Calculated properties

We ran HSE06-D3(BJ)//r2SCAN+rVV10 on the etch step *Al + *NH2 + HF(g) → *Al-F + NH3(g) (HF turning NH2 into NH3) on AlN(10-10), with one NH2 on each top Al and one H on each top N (0.93 nm² cell) and found that its computed E_gap (thin slab, incl. surface states, before reaction) is 4.92 eV, its pre-reaction highest occupied energy level of the slab with respect to vacuum is -5.92 eV, its energy of the lowest unoccupied state of the initial slab, referenced to vacuum is -1.00 eV, its computed E_g (thin slab with surface states, after the step, any gaseous product desorbed) is 4.92 eV, its slab HOMO energy vs. vacuum after reaction, with any gas-phase product removed is -6.24 eV and its lowest unoccupied energy level of the slab relative to vacuum after the reaction step and removal of any gaseous product is -1.32 eV.
When interstitial F in C [Fd-3m] (neutral, 1 unpaired electron) is calculated with PBEsol (partly with r2SCAN force constants) + T-matrix (remark: not checked against measurements; leaves out scattering by the defect's spin or reorientation; from a small supercell, whose images affect the defect strongly; rough, as an atom is too loosely held to be harmonic), the resonance frequency for phonon scattering is 2.7 THz.
We ran r2SCAN+rVV10 on an unsupported 8-cation-layer (011) slab cleaved from ferroelectric o-HfO2 (Pca21) (polar axis c, with 1 × (O replaced by 2 F) on each face per 37 Å² cell) (remark: not checked against measurements; it may have no barrier to the lower form; only metastable) and found that its mean bond length of F bound to 1 cation (at the polarization's positive face) is 1.91 Å, its mean Bader charge of F bound to 1 cation (at the polarization's positive face) is -0.70 e, its mean bond distance from F to its 2 nearest-neighbor cations at the surface the polarization points toward is 2.16 Å, its average q_Bader of F bound to 2 cations (P+ face) is -0.79 e, its mean bond distance from O to its 3 nearest-neighbor cations at the surface the polarization points toward is 2.10 Å and its average q_Bader of O bound to 3 cations (P+ face) is -1.29 e.
When hydrogen interstitial defect in a-In-Ga-O, In/Ga = 3/1 (charge -1, as a hydroxyl whose O is bonded to In at 2.10 Å, In at 2.24 Å, with the next O 1.81 Å from H) is calculated with r2SCAN (remark: a learned potential made the glass; this method's wavenumbers just missed their lab check), the harmonic ν(O-H) is 3364 cm⁻¹, the r(O–H) is 0.982 Å and the net Bader charge of H is 0.59 e.
When an In atom (neighbours O at 2.07, 2.11, 2.11, 2.14 and 2.44 Å; nearest metal Zn at 2.93 Å; 4.7 Å from the defect) at an O vacancy (charge +1; the missing O was bonded to 2 In and 1 Zn; nearest metals Zn at 1.8 Å, In at 2.2 Å, In at 2.3 Å, Zn at 3.2 Å and Zn at 3.3 Å) in amorphous indium zinc oxide with an atomic In:Zn ratio of 1:3 is calculated with r2SCAN (remark: not checked against measurements; a learned potential made the glass; it may ionize in a larger cell; this method's Ga and In couplings were 30 to 70% too small in two measured radicals; the isotropic part lacks core polarization; this form is never the stable one in HSE06), the isotropic hyperfine constant A_iso of ¹¹⁵In is 195 MHz, the smallest-magnitude eigenvalue of the In-115 hyperfine matrix is 191 MHz, the middle eigenvalue of the In-115 hyperfine matrix (ordered by magnitude) is 191 MHz and the largest-magnitude eigenvalue of the In-115 hyperfine matrix is 203 MHz.
We ran LDA on rescaled PBEsol geometries on the step along [011] on the (100) surface of Al [Fm-3m] (unreconstructed, one layer high, from the vicinal (7 -1 1) surface with terraces 9.9 Å wide) (remark: such dipoles came out smaller than the few measured ones) and found that its dipole moment per step-edge period μ_step (positive for a work function decrease) is 0.040 D.
We ran rev-vdW-DF2 on TiH(NH2)Cl(ads) → Ti(NH2)Cl(ads) + H(ads) on TiN(100) with mixed N/Ti termination and found that its Ti-H bond length in the transition state (breaking bond) is 3.49 Å, its ν‡ (magnitude of the imaginary frequency, fixed slab) is 249 cm⁻¹, its q_Bader(ads) at the TS is -0.51 e and its zero-point energy correction to the forward activation energy is -0.08 eV.
We ran r2SCAN on a single H atom trapped in an O vacancy in low-density amorphous InGaZnO4 (5.24 g cm⁻³) (charge -1, with H bonded to Ga at 1.65 Å, Zn at 1.72 Å, and 2.76 Å from the nearest O) (remark: a learned potential made the glass; this method's wavenumbers just missed their lab check) and found that its largest harmonic wavenumber of the hydrogen vibrations is 1719 cm⁻¹ and its net Bader charge of H is -0.45 e.
We ran ωB97M-V//r2SCAN+rVV10 on (2,4-dimethylpentadienyl)(ethylcyclopentadienyl)ruthenium adsorbed on Si(100)-(2×1), with one H on each dimer atom (coverage 0.85 per nm², intact) (remark: not checked against measurements) and found that its E_ads (negative for stable adsorption) is -0.76 eV.
When boron in an interstitial position in zinc blende SiGe (an ordered alloy, charge 0, spin 1/2, about Cs symmetry, nucleus: Si with 1 B at 1.95 Å and 3 Ge at 2.38 to 2.45 Å, 3.31 Å from the atom with the most spin) is calculated with PBEsol on HSE06 geometries (remark: this charge is never the stable one), the spin density integrated over the atom's Voronoi cell is 0.021 electrons.
We ran LAK on r2SCAN geometries on an O atom (bonded to 2 In and 1 Ga; 2.99 Å from the defect) at interstitial H (charge +1; as a hydroxyl; nearest metals Zn at 2.5 Å, Zn at 2.7 Å, Ga at 2.8 Å, In at 2.8 Å and In at 2.9 Å) in amorphous 2:2:1 indium-gallium-zinc oxide (remark: such values missed their lab check; a learned potential made the glass) and found that its NQCC C_Q for ¹⁷O is 4.14 MHz.
We ran r2SCAN ΔSCF on r2SCAN+rVV10 geometries on a surface Mo atom (bonded to 10 Mo, and to O of the adsorbate; 0.1 Å above the adsorbate-free surface's top heavy atom; one of 2 alike) beside intact adsorbed tricarbonyl(1,3-cyclohexadiene)ruthenium on uncovered (110) face of molybdenum (coverage 0.89 per nm²) (remark: its lab check passed, but had no case like this) and found that its Mo 3d5/2 BE (vs. E_F, one-point calibration to experiment) is 227.85 eV, its Mo 3d5/2 binding energy shift relative to the substrate peak is -0.04 eV, its Mo 3d5/2 XPS shift due to initial-state effects, measured from the substrate's own peak is 0.10 eV and its final-state (screening) contribution to the Mo 3d5/2 binding energy shift from the substrate line is -0.14 eV.
When W on Mo's site beside O on S's site in free-standing monolayer 2H-MoS2 is calculated with HSE06 (remark: not checked against measurements), the formation energy when neutral (from bcc W, O2 gas, bcc Mo and α-S) is -0.93 eV.
We ran r2SCAN+rVV10 on one calcium adatom on unsupported graphene with a 555–777 reconstructed divacancy (at the transition state for passing through) and found that its vertical distance from the sheet midplane is 0.19 Å, its q_Bader(Ca) is 1.43 e, its Hirshfeld magnetic moment of Ca is 0.05 μB, its total spin magnetic moment is 0 μB, its nearest-neighbor Ca–C distance is 2.11 Å and its deformation energy of the sheet is 10.32 eV.
We ran RPBE//rev-vdW-DF2 on CH3CH(CH3)NC(CH3)NC(CH2)CH3_ad → CH3C(CH2)NC(CH3)NC(CH3)CH3_ad + H_ad on δ-Ni2Si (100) (Ni-terminated, axes b < a < c) and found that its E_a from the adsorbed reactant is 1.17 eV.
We ran r2SCAN on a vacancy of Ga in β-Ga2O3 [C2/m] (on the Ga site with 4 O neighbours at a mean 1.84 Å, net spin 1 μB at charge -2 and 0 μB at charge -3, in a metastable form at charge -2) (remark: one charge is never the lowest (negative U)) and found that its configuration coordinate displacement ΔQ for the -2/-3 transition is 1.99 amu^½ Å and its maximum atomic displacement between charge states -2 and -3 is 0.13 Å.
We ran r2SCAN on a magnesium-for-silicon substitution adjacent to a boron-for-silicon substitution in quartz (SiO2) [P3221] (charge 0, C1 symmetry, local vibrational mode: the 4th highest of 4, in a phonon gap) (remark: may lie within the host's longitudinal optical band) and found that its normalized kinetic energy distribution (KED) weight in the mode for a neighboring O atom 1.38 Å away from the defect's B is 0.03.
When aqueous Si–N bond cleavage in Si(NH2)2F-NHSiH3 (Si3N4 cluster model) by H2O with the assistance of H3PO4 (3 further explicit waters, etchant at 1 mol/L, associative path) is calculated with ωB97M-V/SMD//B3LYP-D4 (remark: this method missed its lab check; the change with temperature is unreliable; probably overstates the barrier, as another protonated group would leave first; ωB97M-V's Si-N barriers are far below those from measured etch rates), the ΔG‡ at 80 °C (maximum rise in G from the reactants or any prior on- or off-path minimum) is 90.1 kJ mol⁻¹, the log10 of the Eyring rate constant per bond (s⁻¹) at 80 °C and 1 M etchant is -0.5, the ΔG‡ at 160 °C (maximum rise in G from the reactants or any prior on- or off-path minimum) is 90.4 kJ mol⁻¹ and the log10 of the Eyring rate constant per bond (s⁻¹) at 160 °C and 1 M etchant is 2.1.
When cleavage through a sheet of interstitial F in the (0001) plane of Ru [P63/mmc] (3.95 F per nm² or 1 per 4 primitive cells of the plane, neutral cell, cut between atomic planes 2.13 Å apart, with F on the relaxed surface after cleaving) is calculated with r2SCAN, the WF (of the face with F) is 5.62 eV.
When dissociation of adsorbed CHOH into adsorbed HCO and an adsorbed H atom on Si-terminated PtSi(011) (axes b < a < c) is calculated with optB88-vdW//rev-vdW-DF2 (remark: not checked against measurements), the ΔE_rxn (species adsorbed separately) is -0.72 eV.
We ran scalar-relativistic r2SCAN on a single gas-phase pair of neutral B and Nb atoms (lowest electronic state found, the interaction energy over the bare nuclei's repulsion) (remark: not checked against measurements) and found that its interatomic screening function at 1.5 Å separation is -0.000152 and its interatomic screening function at 1.6 Å separation is -0.000861.
We ran TASK on r2SCAN geometries on tellurium-doped 4H-SiC (P6_3mc) containing 1.3×10²¹ cm⁻³ of substitutional Te_Si (2.78% of that sublattice) (periodic array of neutral dopants, site beside 4 C (quasi-cubic), at the undoped r2SCAN lattice, site symmetry m, no spin-orbit coupling) (remark: not checked against measurements; another form is close in energy, and other methods may prefer it) and found that its computed mean energy of the Te p level in the gap (above the valence band edge) is 2.06 eV, its computed bottom of the Te p level in the gap (above the valence band edge) is 1.86 eV, its computed top of the Te p level in the gap (above the valence band edge) is 2.28 eV, its degree of filling of the tellurium p level in the forbidden gap is 100 % and its share on Te of the Te p level in the gap is 32 %.
We ran r2SCAN ΔSCF on HSE06+D3(BJ) geometries on a Sn atom (bonded to 4 O at 2.07 to 2.15 Å and 1 Al at 2.66 Å; 2.0 Å into the SnO from the interface) in a stack of a-Al2O3/SnO(001) (remark: atoms' shifts narrowly missed their lab check; one small model of the interface) and found that its Sn 3d core-level shift with respect to the mean binding energy in the SnO interior is 0.60 eV.
We ran LC-ωPBE-D3(BJ)/SMD//B3LYP-D4 on the aqueous cleavage of the Si-N bond of Si(OH)F2-NHSiH3 (a cluster model of silicon nitride) by HF (3 further explicit waters, etchant at 1 mol/L, associative path) (remark: this method missed its lab check; ωB97M-V's Si-N barriers are far below those from measured etch rates) and found that its ΔG‡(25 °C, largest rise from reactants or any earlier minimum) is 36.7 kJ mol⁻¹ and its log10 of the Eyring rate constant per bond (s⁻¹) at 25 °C and 1 M etchant is 6.4.
We ran LDA on tetragonal Hf0.5Zr0.5O2 in P42/nmc with Al at 12.5% and Ti at 6.25% of the cation sites and O vacancies at 3.12% of the O sites for charge neutrality (stress-free, one quasi-random Hf13Zr13Al4Ti2O62 cell) (remark: not checked against measurements) and found that its shortest lattice parameter of the pseudocubic cell is 4.979 Å, its middle pseudocubic lattice parameter is 4.993 Å and its largest pseudocubic lattice parameter is 5.114 Å.
We ran HSE06-D3(BJ) on r2SCAN+rVV10 geometries on single-layer PtS2 stacked on polar single-layer Ga2S3 with the α-In2Se3 structure (1×1 on 1×1 cells, the polar layer strained to fit, as the polar layer's dipole switches from away from PtS2 to toward it) (remark: not checked against measurements) and found that its energy change per unit area is 1.01 meV Å⁻² and its change in the vacuum-to-vacuum electrostatic potential difference, Δ(φ_above − φ_below) is 3.396 V.
When the gas-phase dissociative electron attachment e⁻ + MoO2MeCl → MoO2Cl + CH3⁻ is calculated with B2GP-PLYP-D3(BJ)//ωB97X-D3(BJ) (remark: not checked against measurements), the reaction threshold energy from thermochemistry at 0 K is 3.09 eV.
When wurtzite Al0.75Sc0.25N co-doped with Ca on 2.08% of cation sites and O on 2.08% of anion sites (stress-free, one quasi-random Al35Sc12CaN47O cell) is calculated with r2SCAN (remark: the same calculation in r2SCAN+rVV10 missed its lab check), the kt² is 15.8 %.
When an O atom (neighbours Ga at 1.87 Å (which has 5 O), Zn at 1.96 Å (4 O), In at 2.11 Å (5 O); H at 2.25 Å; 2.25 Å from the defect) at interstitial H (charge 0; as H on metal; nearest metals Zn at 1.9 Å, In at 2.2 Å, Ga at 2.2 Å, Ga at 3.1 Å and Ga at 3.3 Å) in amorphous 1:3:2 indium-gallium-zinc oxide is calculated with LAK on r2SCAN geometries (remark: a learned potential made the glass; the structure isn't a minimum in HSE06; this form is never the stable one in HSE06), the A_iso(¹⁷O) is -43.0 MHz, the principal ¹⁷O HFCC (smallest in magnitude) is -12.0 MHz, the intermediate-magnitude ¹⁷O A-tensor principal component is -13.0 MHz and the largest-magnitude ¹⁷O A-tensor principal component is -103 MHz.
When a Si dangling bond (backed by two Si and one O) (charge +1; 0.9 Å into the Si from the Si/SiO2 interface at the channel's lower face; nearest its centre are Si at 0.0 Å, O at 1.6 Å and Si at 2.3 Å) in a stack of La-doped HfO2/SiO2 dielectric stack on the (001) surface of silicon is calculated with PBEsol on HSE06 geometries (remark: atoms' shifts narrowly missed their lab check; one small model of the interface), the defect-induced initial-state ΔE_B(Si 2p) for one atom at a distance of 0.0 Å from the defect center is 1.40 eV, the defect-induced initial-state ΔE_B(O 1s) for one atom at a distance of 1.6 Å from the defect center is 0.98 eV, the defect-induced initial-state Si 2p binding-energy shift averaged over 2 atoms 2.3 Å from the defect center is 0.66 eV, the defect-induced initial-state ΔE_B(Si 2p) for one atom at a distance of 3.0 Å from the defect center is 0.48 eV, the defect-induced initial-state ΔE_B(Si 2p) for one atom at a distance of 3.2 Å from the defect center is 0.53 eV and the defect-induced initial-state ΔE_B(Si 2p) for one atom at a distance of 3.4 Å from the defect center is 0.42 eV.
We ran HSE06 on P21/c HfO2 with 25% of the cations replaced by Ti (stress-free, one quasi-random Hf24Ti8O64 cell) (remark: not checked against measurements) and found that its shortest lattice parameter of the pseudocubic cell is 5.052 Å, its middle pseudocubic lattice parameter is 5.097 Å and its largest pseudocubic lattice parameter is 5.267 Å.
We ran RPBE on r2SCAN geometries on the midpoint of the slip by 1/6[11-2] on (111) in a random fcc Cu0.917Ge0.083 alloy (without segregation) (remark: not checked against measurements) and found that its generalized stacking fault energy per unit area is 117 mJ/m².